Within r2SCAN, Y3Pt2AgIn3 [P-62m, #189] is found to have an ε_2 at 0.5 eV excluding the intraband (Drude) term of 17, an ε_2 at 0.75 eV excluding the intraband (Drude) term of 15, an ε_2 at 1 eV excluding the intraband (Drude) term of 23, an ε_2 at 1.25 eV excluding the intraband (Drude) term of 34, an ε_2 at 1.5 eV excluding the intraband (Drude) term of 30 and an ε_2 at 2 eV excluding the intraband (Drude) term of 22. Within r²SCAN+U, K3PuCl6 [R-3] is found to have an avg. Bader charge (K) of 0.87 e, an avg. Bader charge (Pu) of 2.07 e and an avg. Bader charge (Cl) of -0.78 e. Within r2SCAN, LiYbGaF6 [P-31c] is found to have an average interband ε₂ between 800 and 2500 nm of 0.32. CuCo2FeCr8S16 [R3m, #160] was studied in r2SCAN, where its Curie transition temperature equals 277 K, its mean-field critical temperature equals 382 K, its Weiss constant θ equals -263 K, its magnon bandwidth W equals 84 meV, its spin wave stiffness D equals 362 meV Å² and its exchange stiffness constant equals 3.9 pJ/m. Y2Fe2C3 [C2/m, #12] was studied in r2SCAN, where its 46 component of the elastic stiffness tensor in Voigt notation equals 15.4 GPa. Within r2SCAN, ErPdSn [Pnma, #62] is found to have a d_NN(Pd–Sn) of 2.67 Å and a d_NN(Er–Pd) of 3.07 Å. Sr3Mg2Sn9 [Immm, #71] was studied in r2SCAN, where its R(450 nm) equals 65 %, its R(550 nm) equals 65 %, its R(633 nm) equals 64 % and its R(650 nm) equals 64 %. Within r2SCAN, PbGaTeO6 [P-31c, #163] is found to have an O 2p PDOS per atom integrated over occupied states of 4.9 and a DOS-weighted average of E − E_F over occupied O 2p states of -3.54 eV. Within r2SCAN, V3Al [P4/mmm, #123] is found to have a plasma frequency of 2.73 eV, a r.m.s. Fermi speed of 2.88 ×10⁵ m/s, a ρ_0 × λ of 20.0 ×10⁻¹⁶ Ω m², a lowest free-carrier plasma energy of 1.45 eV, a largest principal value of ω_p of 3.18 eV and a resistivity × MFP along the best axis of 14.7 ×10⁻¹⁶ Ω m². RbLuZnSe3 [Cmcm, #63] was studied in r2SCAN, where its bandgap (r2SCAN, SOC not included) equals 2.61 eV. Within r²SCAN+U shifted to the HSE06 gap, LiCrSi2O6 [C2/c] is found to have an E_onset (direct absorption, α = 1/μm) of 5.39 eV, a calculated absorption onset relative to the band gap of 0.08 eV, an E_onset (direct absorption, α = 10/μm) of 6.45 eV, an α_dir(589 nm) of 0.00 per μm and an ideal PCE at 0.5 μm absorber thickness (direct transitions only) of 0.0 %. Ti6Co2Pt [Immm, #71] was studied in r2SCAN, where its colour parameter L* equals 80, its CIELAB red-green coordinate a* equals 0.00, its CIELAB b* equals 2 and its CIELAB chroma equals 2. Within r2SCAN, Nb6NiCu [I4/mmm, #139] is found to have a volume of 16.3 Å3/atom. Within r2SCAN, Zr3PtS [Cmcm] is found to have a S-site V_zz of 1.40 ×10²¹ V/m², an electric field gradient asymmetry η at the sulfur nucleus of 0.42, a S quadrupolar coupling magnitude of 2.35 MHz and a highest pure quadrupole resonance frequency of sulfur of 1.21 MHz. Within HSE06, BaSr(SeO4)2 [R-3] is found to have a calculated direct band gap of 6.06 eV and a bandgap calculated with spin–orbit coupling (SOC) of 6.05 eV. CsErZnTe3 [Cmcm, #63] was studied in r²SCAN+rVV10, where its barycentre of the filled part of the Te 5s band referenced to the valence band edge E_v equals -10.68 eV, its Te 5p PDOS per atom integrated over occupied states equals 4.9 and its barycentre of the filled part of the Te 5p band referenced to the valence band edge E_v equals -2.00 eV. Rh2Ir3Cu [C2/c, #15] was studied in r2SCAN, where its ε_2 at 3 eV excluding the intraband (Drude) term equals 17 and its ε_2 at 5 eV excluding the intraband (Drude) term equals 5.5. Within r2SCAN, La2RhAgZn4 [Amm2, #38] (remark: elastically unstable) is found to have a 11 component of the elastic stiffness tensor in Voigt notation of 89.5 GPa, a 12 component of the elastic stiffness tensor in Voigt notation of 77.0 GPa, a 13 component of the elastic stiffness tensor in Voigt notation of 40.2 GPa, a 22 component of the elastic stiffness tensor in Voigt notation of 119 GPa, a 23 component of the elastic stiffness tensor in Voigt notation of 59.3 GPa and a 33 component of the elastic stiffness tensor in Voigt notation of 128 GPa. Within HSE06, La3BiO4Br4 [Pmm2, #25] is found to have a calculated band gap E_g of 4.51 eV. Within r2SCAN, V4Mo2C3As3 [C2/c, #15] is found to have an avg. Bader charge (V) of 1.36 e, an avg. Bader charge (Mo) of 1.11 e, an avg. Bader charge (C) of -1.67 e and an avg. Bader charge (As) of -0.88 e. CrMoS4 [P-6m2, #187] was studied in r²SCAN+rVV10, where its plasma frequency equals 0.27 eV, its r.m.s. Fermi speed equals 1.06 ×10⁵ m/s, its ρ_0 × λ equals 844 ×10⁻¹⁶ Ω m², its lowest free-carrier plasma energy equals 0.26 eV, its largest principal value of ω_p equals 0.30 eV and its resistivity × MFP along the best axis equals 838 ×10⁻¹⁶ Ω m². Y5In2Te2 [Cmce, #64] was studied in r²SCAN+rVV10, where its ρλ along the worst axis equals 73.2 ×10⁻¹⁶ Ω m² and its spin polarization P of the electric current equals 99 %. SrPd3Pt2 [P6/mmm] was studied in r2SCAN (remark: metallic, and in good metals electrons carry most of the heat), where its ratio of bulk modulus to shear modulus equals 2.49, its longitudinal acoustic velocity equals 4.23 km/s, its shear wave velocity equals 2.16 km/s, its average acoustic velocity equals 2.42 km/s, its characteristic Debye temperature Θ equals 272 K and its lower limit of lattice thermal conductivity equals 0.68 W m-1 K-1. Th7Rh3 [P63mc, #186] was studied in r2SCAN, where its bulk elastic modulus equals 78 GPa.